Simulation summary

K2Cd2Si2O7 (space group P-31m) by r2SCAN shifted to the HSE06 gap -> onset of direct absorption at 1 per μm 5.53 eV, calculated onset above band gap 1.14 eV, onset of direct absorption at 10 per μm 6.13 eV, direct absorption at 589 nm 0.00 per μm, efficiency of an ideal solar cell 0.5 μm thick by direct absorption 0.0 %
Sc2O2S (space group P63/mmc) by r2SCAN shifted to the HSE06 gap -> onset of direct absorption at 1 per μm 3.81 eV, calculated onset above band gap 0.63 eV, onset of direct absorption at 10 per μm 4.11 eV, direct absorption at 589 nm 0.00 per μm, efficiency of an ideal solar cell 0.5 μm thick by direct absorption 0.2 %
HgI₆K₂Pa (space group R3, No. 146) by r2SCAN+rVV10 shifted to the HSE06 gap -> onset of direct absorption at 1 per μm 4.22 eV, calculated onset above band gap 1.12 eV, onset of direct absorption at 10 per μm 4.29 eV, direct absorption at 589 nm 0.00 per μm, efficiency of an ideal solar cell 0.5 μm thick by direct absorption 0.1 %
RbTlB2Br8 (space group R-3) by r2SCAN shifted to the HSE06 gap+SOC -> onset of direct absorption at 1 per μm 4.96 eV, calculated onset above band gap 0.08 eV, onset of direct absorption at 10 per μm 5.14 eV, direct absorption at 589 nm 0.00 per μm, efficiency of an ideal solar cell 0.5 μm thick by direct absorption 0.0 %
InO₃RbSr (space group Cmcm, No. 63) by r2SCAN shifted to the HSE06 gap -> onset of direct absorption at 1 per μm 3.83 eV, calculated onset above band gap 0.28 eV, onset of direct absorption at 10 per μm 4.56 eV, direct absorption at 589 nm 0.00 per μm, efficiency of an ideal solar cell 0.5 μm thick by direct absorption 0.3 %
CsCuK₂O₂ (space group Pnnm, No. 58) by r2SCAN shifted to the HSE06 gap -> onset of direct absorption at 1 per μm 3.38 eV, calculated onset above band gap 0.34 eV, onset of direct absorption at 10 per μm 4.47 eV, direct absorption at 589 nm 0.00 per μm, efficiency of an ideal solar cell 0.5 μm thick by direct absorption 1.6 %
F₇In₂K (space group Immm, No. 71) by r2SCAN shifted to the HSE06 gap -> onset of direct absorption at 1 per μm 6.68 eV, calculated onset above band gap 0.49 eV, onset of direct absorption at 10 per μm 7.53 eV, direct absorption at 589 nm 0.00 per μm, efficiency of an ideal solar cell 0.5 μm thick by direct absorption 0.0 %
Li₃RbS₂ (space group C2/m, No. 12) by r2SCAN shifted to the HSE06 gap -> onset of direct absorption at 1 per μm 4.22 eV, calculated onset above band gap 0.08 eV, onset of direct absorption at 10 per μm 4.98 eV, direct absorption at 589 nm 0.00 per μm, efficiency of an ideal solar cell 0.5 μm thick by direct absorption 0.0 %
Cr₂GaO₆Sc (space group R3, No. 146) by r2SCAN+U shifted to the HSE06 gap -> onset of direct absorption at 1 per μm 4.47 eV, calculated onset above band gap 0.14 eV, onset of direct absorption at 10 per μm 4.71 eV, direct absorption at 589 nm 0.00 per μm, efficiency of an ideal solar cell 0.5 μm thick by direct absorption 0.0 %
BaCuInF7 (space group C2/c) by r2SCAN shifted to the HSE06 gap -> onset of direct absorption at 1 per μm 5.81 eV, calculated onset above band gap 0.39 eV, onset of direct absorption at 10 per μm 7.63 eV, direct absorption at 589 nm 0.00 per μm, efficiency of an ideal solar cell 0.5 μm thick by direct absorption 0.0 %
CaHfO3 (space group R-3c) by r2SCAN shifted to the HSE06 gap -> onset of direct absorption at 1 per μm 6.20 eV, calculated onset above band gap 0.34 eV, onset of direct absorption at 10 per μm 6.50 eV, direct absorption at 589 nm 0.00 per μm, efficiency of an ideal solar cell 0.5 μm thick by direct absorption 0.0 %
C₉H₁₀ClN₃O (space group P1̄, No. 2) by r2SCAN+rVV10 shifted to the HSE06 gap -> onset of direct absorption at 1 per μm 4.93 eV, calculated onset above band gap 0.62 eV, onset of direct absorption at 10 per μm 5.19 eV, direct absorption at 589 nm 0.00 per μm, efficiency of an ideal solar cell 0.5 μm thick by direct absorption 0.0 %
CaNiO₁₂P₄ (space group C2/c, No. 15) by r2SCAN+U shifted to the HSE06 gap -> onset of direct absorption at 1 per μm 6.20 eV, calculated onset above band gap 0.09 eV, onset of direct absorption at 10 per μm 9.25 eV, direct absorption at 589 nm 0.00 per μm, efficiency of an ideal solar cell 0.5 μm thick by direct absorption 0.0 %
Cl₄La₃O₄Sb (space group Pmm2, No. 25) by r2SCAN shifted to the HSE06 gap -> onset of direct absorption at 1 per μm 4.94 eV, calculated onset above band gap 0.24 eV, onset of direct absorption at 10 per μm 5.35 eV, direct absorption at 589 nm 0.00 per μm, efficiency of an ideal solar cell 0.5 μm thick by direct absorption 0.0 %
C₁₆H₂₀MnN₁₀O₄S₂ (space group P1̄, No. 2) by r2SCAN+rVV10 shifted to the HSE06 gap -> onset of direct absorption at 1 per μm 4.43 eV, calculated onset above band gap 1.11 eV, onset of direct absorption at 10 per μm 4.52 eV, direct absorption at 589 nm 0.00 per μm, efficiency of an ideal solar cell 0.5 μm thick by direct absorption 0.2 %
C₁₀H₇FN₂O₂ (space group P2₁, No. 4) by r2SCAN+rVV10 shifted to the HSE06 gap -> onset of direct absorption at 1 per μm 3.30 eV, calculated onset above band gap 0.07 eV, onset of direct absorption at 10 per μm 3.30 eV, direct absorption at 589 nm 0.00 per μm, efficiency of an ideal solar cell 0.5 μm thick by direct absorption 2.0 %
O₁₄P₅Y (space group P1, No. 1) by r2SCAN shifted to the HSE06 gap -> onset of direct absorption at 1 per μm 8.07 eV, calculated onset above band gap 0.62 eV, onset of direct absorption at 10 per μm 8.69 eV, direct absorption at 589 nm 0.00 per μm, efficiency of an ideal solar cell 0.5 μm thick by direct absorption 0.0 %
F₄HK₅ (space group C2/m, No. 12) by r2SCAN shifted to the HSE06 gap -> onset of direct absorption at 1 per μm 5.89 eV, calculated onset above band gap 0.54 eV, onset of direct absorption at 10 per μm 6.11 eV, direct absorption at 589 nm 0.00 per μm, efficiency of an ideal solar cell 0.5 μm thick by direct absorption 0.0 %
YAmV2O8 (space group I-4m2) by r2SCAN shifted to the HSE06 gap -> onset of direct absorption at 1 per μm 2.95 eV, calculated onset above band gap 0.06 eV, onset of direct absorption at 10 per μm 4.27 eV, direct absorption at 589 nm 0.00 per μm, efficiency of an ideal solar cell 0.5 μm thick by direct absorption 2.9 %
C₁₅H₁₂Cl₂N₂O₃ (space group Cc, No. 9) by r2SCAN+rVV10 shifted to the HSE06 gap -> onset of direct absorption at 1 per μm 3.29 eV, calculated onset above band gap 0.01 eV, onset of direct absorption at 10 per μm 3.31 eV, direct absorption at 589 nm 0.00 per μm, efficiency of an ideal solar cell 0.5 μm thick by direct absorption 2.3 %
C4H6N2O (space group Fdd2) by r2SCAN+rVV10 shifted to the HSE06 gap -> onset of direct absorption at 1 per μm 5.10 eV, calculated onset above band gap 0.01 eV, onset of direct absorption at 10 per μm 5.29 eV, direct absorption at 589 nm 0.00 per μm, efficiency of an ideal solar cell 0.5 μm thick by direct absorption 0.0 %
C₅H₅BF₄KNO (space group Pbcm, No. 57) by r2SCAN+rVV10 shifted to the HSE06 gap -> onset of direct absorption at 1 per μm 5.04 eV, calculated onset above band gap 0.06 eV, onset of direct absorption at 10 per μm 5.12 eV, direct absorption at 589 nm 0.00 per μm, efficiency of an ideal solar cell 0.5 μm thick by direct absorption 0.0 %
Cs₃O₄Sb (space group Pnma, No. 62) by r2SCAN+rVV10 shifted to the HSE06 gap -> onset of direct absorption at 1 per μm 5.06 eV, calculated onset above band gap 0.42 eV, onset of direct absorption at 10 per μm 5.50 eV, direct absorption at 589 nm 0.00 per μm, efficiency of an ideal solar cell 0.5 μm thick by direct absorption 0.0 %
sillimanite (Al₂O₅Si) by r2SCAN shifted to the HSE06 gap -> onset of direct absorption at 1 per μm 7.43 eV, calculated onset above band gap 0.36 eV, onset of direct absorption at 10 per μm 8.59 eV, direct absorption at 589 nm 0.00 per μm, efficiency of an ideal solar cell 0.5 μm thick by direct absorption 0.0 %
ScAlN2 (space group Pmc21) by r2SCAN shifted to the HSE06 gap -> onset of direct absorption at 1 per μm 4.57 eV, calculated onset above band gap 0.34 eV, onset of direct absorption at 10 per μm 5.06 eV, direct absorption at 589 nm 0.00 per μm, efficiency of an ideal solar cell 0.5 μm thick by direct absorption 0.0 %
C18H15CrNO3 (space group P-1) by r2SCAN+rVV10 shifted to the HSE06 gap -> onset of direct absorption at 1 per μm 4.00 eV, calculated onset above band gap 0.02 eV, onset of direct absorption at 10 per μm 4.13 eV, direct absorption at 589 nm 0.00 per μm, efficiency of an ideal solar cell 0.5 μm thick by direct absorption 0.0 %
C₁₆H₁₈OS (space group P1̄, No. 2) by r2SCAN+rVV10 shifted to the HSE06 gap -> onset of direct absorption at 1 per μm 5.20 eV, calculated onset above band gap 0.29 eV, onset of direct absorption at 10 per μm 5.65 eV, direct absorption at 589 nm 0.00 per μm, efficiency of an ideal solar cell 0.5 μm thick by direct absorption 0.0 %
AgCdF₆Y (space group P4₂nm, No. 102) by r2SCAN shifted to the HSE06 gap -> onset of direct absorption at 1 per μm 4.99 eV, calculated onset above band gap 0.85 eV, onset of direct absorption at 10 per μm 7.73 eV, direct absorption at 589 nm 0.00 per μm, efficiency of an ideal solar cell 0.5 μm thick by direct absorption 0.0 %
Ca₂N₄WZn (space group Pmn2₁, No. 31) by r2SCAN shifted to the HSE06 gap -> onset of direct absorption at 1 per μm 3.65 eV, calculated onset above band gap 0.26 eV, onset of direct absorption at 10 per μm 4.14 eV, direct absorption at 589 nm 0.00 per μm, efficiency of an ideal solar cell 0.5 μm thick by direct absorption 0.8 %
Cl₂Cs₃I (space group P3̄m1, No. 164) by r2SCAN+rVV10 shifted to the HSE06 gap -> onset of direct absorption at 1 per μm 5.10 eV, calculated onset above band gap 0.11 eV, onset of direct absorption at 10 per μm 5.81 eV, direct absorption at 589 nm 0.00 per μm, efficiency of an ideal solar cell 0.5 μm thick by direct absorption 0.0 %
As₆CaO₂₄Ti₄ (space group R3̄, No. 148) by r2SCAN shifted to the HSE06 gap -> onset of direct absorption at 1 per μm 4.87 eV, calculated onset above band gap 0.01 eV, onset of direct absorption at 10 per μm 5.11 eV, direct absorption at 589 nm 0.00 per μm, efficiency of an ideal solar cell 0.5 μm thick by direct absorption 0.0 %
F₉PdTl₃Zn₂ (space group P3̄m1, No. 164) by r2SCAN shifted to the HSE06 gap -> onset of direct absorption at 1 per μm 3.62 eV, calculated onset above band gap 0.13 eV, onset of direct absorption at 10 per μm 3.86 eV, direct absorption at 589 nm 0.00 per μm, efficiency of an ideal solar cell 0.5 μm thick by direct absorption 0.8 %